Computed values

Within r2SCAN with spin-orbit coupling, KAs4O6Cl [P6/mmm, no. 191] is found to have a valley splitting energy at the top of the valence band with the r2SCAN meta-GGA of 0.000 meV.
Within r2SCAN with spin-orbit coupling, LuSeI [Pmmn, no. 59] is found to have a valley splitting energy at the top of the valence band with the r2SCAN meta-GGA of 0.000 meV.
InHSeS [Cmc21] was studied in r2SCAN with spin-orbit coupling, where its valley splitting energy at the top of the valence band with the r2SCAN meta-GGA equals 0.000 meV.
Bi2GeTe4 [R3m, no. 160] was studied in r2SCAN with spin-orbit coupling, where its valley splitting energy at the top of the valence band with the r2SCAN meta-GGA equals 0.000 meV.
BiCd4O(BO3)3 [Cm, no. 8] was studied in r2SCAN with spin-orbit coupling, where its valley splitting energy at the top of the valence band with the r2SCAN meta-GGA equals 6 meV.
SrZn2As2 [P-3m1, no. 164] was studied in r2SCAN with spin-orbit coupling, where its valley splitting energy at the top of the valence band with the r2SCAN meta-GGA equals 0.000 meV.
Within r2SCAN with spin-orbit coupling, K3Pb2Sn4H3 [P31m, no. 157] is found to have a valley splitting energy at the top of the valence band with the r2SCAN meta-GGA of 0.000 meV.
Ga7Ge2Sb9H2 [Amm2, no. 38] was studied in r2SCAN with spin-orbit coupling, where its valley splitting energy at the top of the valence band with the r2SCAN meta-GGA equals 0.000 meV.
cubic K2PtBr6 [Fm-3m] was studied in r2SCAN with spin-orbit coupling, where its valley splitting energy at the top of the valence band with the r2SCAN meta-GGA equals 0.000 meV.
K2Na3LiSb2 [P-4m2] was studied in r2SCAN with spin-orbit coupling, where its valley splitting energy at the top of the valence band with the r2SCAN meta-GGA equals 0.000 meV.
Within r2SCAN with spin-orbit coupling, vacancy-ordered double perovskite Rb2HfBr6 [Fm-3m, no. 225] is found to have a valley splitting energy at the top of the valence band with the r2SCAN meta-GGA of 0.000 meV.
Within r2SCAN with spin-orbit coupling, NaCl-type CaTe is found to have a valley splitting energy at the top of the valence band with the r2SCAN meta-GGA of 0.000 meV.